When SiH2I2(ads) → SiHI2(ads) + H(ads) on Ni-terminated δ-Ni2Si(100) (axes b < a < c), Si-precovered at 13.4 nm⁻² (surface cell area 1.05 nm²) is calculated with harmonic transition-state theory on RPBE//rev-vdW-DF2 (remark: the surface itself rearranges), the log10 of the backward rate constant in s⁻¹ (300 °C, per site at unit coverages) is -3.2 and the log10 of the reaction probability per collision from the gas (300 °C) is -10.5.
When the surface reaction SiCl3I(ads) → SiCl2I(ads) + Cl(ads) on ScSi(010) with mixed Sc/Si termination (c < a < b) is calculated with harmonic transition-state theory on r2SCAN+rVV10//rev-vdW-DF2 (remark: the same calculation in rev-vdW-DF2 missed its lab check on barriers; it probably has a faster way to split; only an estimate, as no saddle converged; a reactant or product has no intact minimum), the log10 of the backward rate constant in s⁻¹ (300 °C, per site at unit coverages) is -25.0.
We ran harmonic transition-state theory on r2SCAN+rVV10//rev-vdW-DF2 on the HCl* → Cl* + H* elementary step on the (111) facet of CoSi2 (Si termination, 5.4 N/nm² precoverage) (surface cell area 1.12 nm²) (remark: the same calculation in rev-vdW-DF2 missed its lab check on clean surfaces' barriers; the surface itself rearranges; the layer rearranges into a lower form than its reference; counts from the reactant's rearranged layer; may include a further rebuilding of the surface; the layer is metastable) and found that its log10 of the backward rate constant in s⁻¹ (300 °C, per site at unit coverages) is 1.8.
We ran harmonic transition-state theory on rev-vdW-DF2 on the surface reaction AlCl(a) → Al(a) + Cl(a) over Al/Rh-terminated RhAl(110) precovered by O at 8.9 per nm² (surface cell area 1.01 nm²) (remark: this method missed its lab check on clean surfaces' barriers; the surface itself rearranges; the saddle has no imaginary mode on a rigid slab; the layer rearranges into a higher form than its reference, and a lower one may exist; may include a further rebuilding of the surface) and found that its log10 of the backward rate constant in s⁻¹ (300 °C, per site at unit coverages) is 4.3.
When the reaction SiH3CH3* → SiH2CH3* + H* on Si-terminated NbSi2(10-12) precovered with 3.9 N(CH3)2 per nm² (surface cell area 1.53 nm²) is calculated with harmonic transition-state theory on r2SCAN+rVV10//rev-vdW-DF2 (remark: the same calculation in rev-vdW-DF2 missed its lab check on clean surfaces' barriers; the surface itself rearranges; the layer rearranges into a higher form than its reference, and a lower one may exist), the log10 of the backward rate constant in s⁻¹ (300 °C, per site at unit coverages) is 4.1.
When Ni(N,N,N',N'-tetramethylethylenediamine)Cl2* + AlI3* → Ni(N,N,N',N'-tetramethylethylenediamine)Cl* + AlClI3* on Al-terminated NiAl(100) (tmeda: tetramethylethylenediamine) is calculated with harmonic transition-state theory on rev-vdW-DF2 (remark: this method missed its lab check on barriers; an adsorbate has partly split; the barrier may be far too high, as the path may not begin at the reactant's lowest pose; only an estimate, as no saddle converged; further bonds break past the saddle), the log10 of the backward rate constant in s⁻¹ (300 °C, per site at unit coverages) is 5.8.
When the elementary step SiH2I2* → SiHI2* + H* on the Si termination of Mo3Si(110) at 7.4 nm⁻² Br precoverage (surface cell area 1.35 nm²) is calculated with harmonic transition-state theory on rev-vdW-DF2 (remark: this method missed its lab check on clean surfaces' barriers; the layer rearranges into a higher form than its reference, and a lower one may exist; an adsorbed state may be short-lived; only an estimate, as no saddle converged), the log10 of the backward rate constant in s⁻¹ (300 °C, per site at unit coverages) is 11.1.
We ran harmonic transition-state theory on optB88-vdW//rev-vdW-DF2 on the dissociation of adsorbed CH3OH into adsorbed CH2OH and H on F-precovered Ru(0001) (11.8 F atoms per nm²) (surface cell area 1.02 nm²) (remark: the same calculation in rev-vdW-DF2 missed its lab check on clean surfaces' barriers; the layer rearranges into a higher form than its reference, and a lower one may exist; the barrier may be too high, as the path starts above the reactants' lowest state) and found that its log10 of the backward rate constant in s⁻¹ (300 °C, per site at unit coverages) is 12.1.
When CH2N* → HCN* + H* on Al-terminated θ-CuAl2(001) with 8.2 N/nm² preadsorbed (surface cell area 1.46 nm²) is calculated with harmonic transition-state theory on rev-vdW-DF2 (remark: this method missed its lab check on clean surfaces' barriers; the surface itself rearranges; the layer rearranges into a higher form than its reference, and a lower one may exist; the layer rearranges into a lower form than its reference; the layer has a lower arrangement that the search missed; the search may have missed a lower arrangement of the layer; may include a further rebuilding of the surface), the log10 of the backward rate constant in s⁻¹ (300 °C, per site at unit coverages) is 9.6.
We ran harmonic transition-state theory on RPBE//rev-vdW-DF2 on the carbon-depositing step CCCCC* → CCCC* + C* on mixed aluminum/cobalt-terminated CoAl(110) and found that its log10 of the backward rate constant in s⁻¹ (300 °C, per site at unit coverages) is -1.8.
When the loss of one H atom from adsorbed HCOOH to the Mo(321) surface, leaving COOH* and H*, at a CO precoverage of 9.0 per nm² (surface cell area 1.11 nm²) is calculated with harmonic transition-state theory on rev-vdW-DF2 (remark: this method missed its lab check on clean surfaces' barriers; the layer rearranges into a higher form than its reference, and a lower one may exist; the layer has a lower arrangement that the search missed; the search may have missed a lower arrangement of the layer), the log10 of the backward rate constant in s⁻¹ (300 °C, per site at unit coverages) is 5.1.
When the reaction AlH2(acac)* → AlH2* + acac* on Al-terminated Ni2Al3(10-11) (acac: acetylacetonate) is calculated with harmonic transition-state theory on RPBE//rev-vdW-DF2 (remark: the saddle has no imaginary mode on a rigid slab; the barrier may be far too high, as the path may not begin at the reactant's lowest pose), the log10 of the backward rate constant in s⁻¹ (300 °C, per site at unit coverages) is 8.0 and the log10 of the reaction probability per collision from the gas (300 °C) is -1.7.
We ran harmonic transition-state theory on r2SCAN+rVV10//rev-vdW-DF2 on the reaction SiH3CH3* → SiH2CH3* + H* on Si-terminated MnP-type RhSi(011) (axes b < a < c) precovered with 20.2 Rh per nm² (1.58 nm² cell) (remark: the same calculation in rev-vdW-DF2 missed its lab check on clean surfaces' barriers; the saddle has no imaginary mode on a rigid slab; the saddle is mainly another motion than the bond's breaking; further bonds break past the saddle) and found that its log10 of the backward rate constant in s⁻¹ (300 °C, per site at unit coverages) is -7.6 and its log10 of the reaction probability per collision from the gas (300 °C) is 0.0.
We ran harmonic transition-state theory on RPBE//rev-vdW-DF2 on the reaction SiH2I2* → SiHI2* + H* on Si-terminated IrSi(011) (axes b < a < c) precovered with 19.1 Ir per nm² (1.57 nm² cell) (remark: the surface itself rearranges; an adsorbed state may be short-lived; the saddle has no imaginary mode on a rigid slab) and found that its log10 of the backward rate constant in s⁻¹ (300 °C, per site at unit coverages) is -5.1.
When the reaction Ti(N(CH3)2)3(Cp)* → Ti(cyclo[CCHCHCHCH])(N(CH3)2)3* + H* on Si-terminated C54-TiSi2(111) is calculated with harmonic transition-state theory on RPBE//rev-vdW-DF2 (remark: the surface itself rearranges), the log10 of the backward rate constant in s⁻¹ (300 °C, per site at unit coverages) is 5.1.
When the reaction CH2C(C)CH2* → CH2C(C)CH* + H* on Al-terminated RuAl(100) precovered with 1.9 tmm per nm² (1.07 nm² cell, tmm: trimethylenemethane) is calculated with harmonic transition-state theory on optB88-vdW//rev-vdW-DF2 (remark: the same calculation in rev-vdW-DF2 missed its lab check on clean surfaces' barriers), the log10 of the backward rate constant in s⁻¹ (300 °C, per site at unit coverages) is 8.1.
We ran harmonic transition-state theory on rev-vdW-DF2 on the reaction H2* + I* → HI* + H* on Al-terminated Al3Ti(110) precovered with 6.4 I per nm² (1.4 nm² cell) (remark: this method missed its lab check on clean surfaces' barriers; the layer has a lower arrangement that the search missed; the surface itself rearranges; may be too fast, as any rise to the separated fragments isn't counted; a reactant or product has no intact minimum) and found that its log10 of the backward rate constant in s⁻¹ (300 °C, per site at unit coverages) is 5.9.
We ran harmonic transition-state theory on optB88-vdW//rev-vdW-DF2 on the reaction WH2Cp2* + O* → WH2(Cp)* + cyclo[CH(O)CHCHCHCH]* on W(110) (remark: the same calculation in rev-vdW-DF2 missed its lab check on barriers; the saddle is only one stage's, and another may be higher; a lower path, on which other bonds change too, may exist; DFT didn't follow the whole path) and found that its log10 of the backward rate constant in s⁻¹ (300 °C, per site at unit coverages) is 3.6.
When dissociation of adsorbed Rh(PF3) into Rh* and PF3* on Rh(100) is calculated with harmonic transition-state theory on r2SCAN+rVV10//rev-vdW-DF2 (remark: the same calculation in rev-vdW-DF2 missed its lab check on barriers; the saddle is mainly another motion than the bond's breaking), the log10 of the backward rate constant in s⁻¹ (300 °C, per site at unit coverages) is 11.4.
When the reaction CH3F* → CH3* + F* on Co(0001) is calculated with harmonic transition-state theory on RPBE//rev-vdW-DF2 (remark: the barrier may be too low, as DFT didn't follow the whole path), the log10 of the backward rate constant in s⁻¹ (300 °C, per site at unit coverages) is -1.4 and the log10 of the reaction probability per collision from the gas (300 °C) is -11.9.
When the reaction Ta((CH3)3CN)(N(CH3)2)3(NH2)* → Ta((CH3)3CN)(N(CH3)2)2(NH2)* + N(CH3)2* on N-terminated ε-TaN(10-11) is calculated with harmonic transition-state theory on RPBE//rev-vdW-DF2, the log10 of the backward rate constant in s⁻¹ (300 °C, per site at unit coverages) is -11.9.
We ran harmonic transition-state theory on rev-vdW-DF2 on SiH3Cl* → SiH3* + Cl* on W-precovered, Si-terminated tetragonal WSi2(112) (18.5 W/nm²) (surface cell area 1.24 nm²) (remark: this method missed its lab check on clean surfaces' barriers; an adsorbed state may be short-lived; the layer is metastable; no saddle, as the path falls straight to the products; may be too fast, as any rise to the separated fragments isn't counted; a reactant or product has no intact minimum) and found that its log10 of the backward rate constant in s⁻¹ (300 °C, per site at unit coverages) is -1.3.
We ran harmonic transition-state theory on r2SCAN+rVV10//rev-vdW-DF2 on the reaction Pt(MeCp)* → Pt(cyclo[C(CH2)CHCHCHCH])* + H* on Pt(111) (remark: the same calculation in rev-vdW-DF2 missed its lab check on barriers; an adsorbate's ring lies on the surface, and has nearly left its metal; the barrier may be too low, as DFT didn't follow the whole path) and found that its log10 of the backward rate constant in s⁻¹ (300 °C, per site at unit coverages) is 3.2.
When the reaction NiCl2* + H* → NiCl* + HCl* on Ni/Si-terminated NiSi(111) precovered with 2.6 H per nm² (surface cell area 1.16 nm²) is calculated with harmonic transition-state theory on r2SCAN+rVV10//rev-vdW-DF2 (remark: the same calculation in rev-vdW-DF2 missed its lab check on clean surfaces' barriers; the layer rearranges into a higher form than its reference, and a lower one may exist; the barrier may be too low, as DFT didn't follow the whole path), the log10 of the backward rate constant in s⁻¹ (300 °C, per site at unit coverages) is 11.2.
When SiH2I2* → SiH2I* + I* on a CoSi(100) slab (Co/Si-terminated) with a preadsorbed I coverage of 5.1 nm⁻² (surface cell area 1.17 nm²) is calculated with harmonic transition-state theory on optB88-vdW//rev-vdW-DF2 (remark: the same calculation in rev-vdW-DF2 missed its lab check on clean surfaces' barriers; the layer rearranges into a higher form than its reference, and a lower one may exist; the search may have missed a lower arrangement of the layer; only an estimate, as no saddle converged), the log10 of the backward rate constant in s⁻¹ (300 °C, per site at unit coverages) is 9.6.
When the reaction Mo(NH3)P(PF3)3* → MoP(PF3)3* + NH3* on Mo/N-terminated β-Mo2N(001) is calculated with harmonic transition-state theory on r2SCAN+rVV10//rev-vdW-DF2 (remark: the same calculation in rev-vdW-DF2 missed its lab check on barriers; the program warned about an electronic state), the log10 of the backward rate constant in s⁻¹ (300 °C, per site at unit coverages) is 2.3.
We ran harmonic transition-state theory on RPBE//rev-vdW-DF2 on the reaction SiCH3* + H* → CH4* + Si* on Si-terminated tetragonal MoSi2(112) precovered with 14.5 O per nm² (surface cell area 1.24 nm²) (remark: the surface itself rearranges; the layer rearranges into a higher form than its reference, and a lower one may exist; the layer has a lower arrangement that the search missed; may include a further rebuilding of the surface) and found that its log10 of the backward rate constant in s⁻¹ (300 °C, per site at unit coverages) is -6.2.
We ran harmonic transition-state theory on rev-vdW-DF2 on the reaction Ir(C2H4)2(acac)* + H* → Ir(C2H4)2* + Hacac* on Ir(100) (Hacac: acetylacetone (enol), acac: acetylacetonate) (remark: this method missed its lab check on barriers; a bond is so stretched that an adsorbate may be little more than its pieces; the saddle is only one stage's, and another may be higher; DFT didn't follow the whole path; an earlier saddle may be higher) and found that its log10 of the backward rate constant in s⁻¹ (300 °C, per site at unit coverages) is -3.7.
When cyclo[C(CH3)(SiI3)CHCHCHCH]* → cyclo[C(CH3)(SiI2)CHCHCHCH]* + I* over Si-terminated HfSi(210) in the b < c < a axis setting is calculated with harmonic transition-state theory on optB88-vdW//rev-vdW-DF2 (remark: the same calculation in rev-vdW-DF2 missed its lab check on barriers; the barrier may be too low, as DFT didn't follow the whole path; it probably has a faster way to split), the log10 of the backward rate constant in s⁻¹ (300 °C, per site at unit coverages) is -2.1 and the log10 of the reaction probability per collision from the gas (300 °C) is 0.0.
We ran harmonic transition-state theory on rev-vdW-DF2 on dissociation of adsorbed MoOCl3 into MoCl3* and O* on Si-terminated Mo5Si3(110) (remark: this method missed its lab check on barriers; the barrier may be far too high, as the path may not begin at the reactant's lowest pose) and found that its log10 of the backward rate constant in s⁻¹ (300 °C, per site at unit coverages) is -3.6 and its log10 of the reaction probability per collision from the gas (300 °C) is 0.0.